Simulation summary

transition-state theory on r²SCAN+rVV10 run on hydroxylated wurtzite ZnO(0001) with 5.6 bridging OH/nm², reaction O-SnCl3* + H2O → O-SnCl2(OH)* + HCl (co-reactant's ligand exchange; following O-H* + SnCl4 → O-SnCl3* + HCl; the grafted Sn is bonded to one O and one OH of the surface), slab model with a 1.08 nm² lateral cell (remark: this method missed its lab check on barriers; a higher saddle may lie on the way; the barrier may be largely the molecule's release from another site; the polar slab has an unscreened field; the products lie above the transition state; the saddle may be that of another motion) finished: log10(rate/s⁻¹) per free site from the gas at 1 Torr, 400 °C = 1.3, log₁₀ of the first-order rate constant for reaction from the adsorbed state, in s⁻¹, at 100 °C = -6.1, log₁₀ of the first-order rate constant for reaction from the adsorbed state, in s⁻¹, at 200 °C = -1.9, log₁₀ of the first-order rate constant for reaction from the adsorbed state, in s⁻¹, at 300 °C = 0.9, log₁₀ of the first-order rate constant for reaction from the adsorbed state, in s⁻¹, at 400 °C = 2.9
rev-vdW-DF2//r²SCAN+rVV10 run on (110) RuAl with 1.0 Cl nm⁻² on its terrace, etch step *Ru + *Cl → RuCl(g) (the Ru is an adatom, and takes Cl from the terrace), periodic surface cell, 1.00 nm² in area (remark: not checked against measurements; its electronic state is in doubt; r2SCAN+rVV10's magnetism here may be an artefact) finished: reaction energy with the products still adsorbed = -0.29 eV